First-principles data

Within r²SCAN on r²SCAN+rVV10 geometries, a surface Zn atom (bonded to 5 O; 3.2 Å below the adsorbate-free surface's top heavy atom) beside the adsorbed product of the step O-H* + O-AlMeCl* → (O)2AlCl* + CH4 (earlier: AlMe2Cl monomer binds at O-H and loses Me as CH4) on am-InGaZnO₄ with a surface OH concentration of 6.9 per nm² (θ = 0.86 nm⁻²) (remark: one small patch, and a learned potential made the glass; the surface is metastable, as it has a lower form; the product may have lower forms) is found to have a Bader atomic charge q(Zn) in the electronic ground state of 1.36 e and a Bader charge of Zn with the core hole (hole charge included) of 1.95 e.
Within r²SCAN, Zn on Ta's site in Ta4N3 (space group I4/mmm) (vacancy-ordered rock-salt structure, the lowest of the inequivalent sites) is found to have a Bader charge on Zn of 0.60 e, a μ(Zn) of 0 μB, a defect relaxation volume of -0.4 Å³, a nearest Zn–N separation of 2.26 Å and a nearest Zn–Ta separation of 2.72 Å.
The Cu_{Zn}-Al_{Zn} associate in B4 ZnO (defect charge of 0) was studied in r²SCAN, where its Bader charge on a single Zn atom at 4.2 Å from the defect centre equals 1.27 e, its Bader charge on a single Zn atom at 4.3 Å from the defect centre equals 1.27 e, its ⟨q_Bader⟩ over 2 Zn atoms at 4.4 Å from the defect centre equals 1.27 e and its Bader charge on a single Zn atom at 4.7 Å from the defect centre equals 1.27 e.
an extra Zn atom in amorphous Ti35Al15N50 (relaxed from the largest voids, mean over sites) was studied in r²SCAN (remark: a learned potential made the glass), where its Bader charge of Zn at its equilibrium site equals 0.49 e, its Bader volume of Zn at its equilibrium site equals 13.7 Å³, its magnetic moment on Zn at its relaxed site equals 0 μB and its distance from Zn to its nearest neighbor at rest equals 2.04 Å.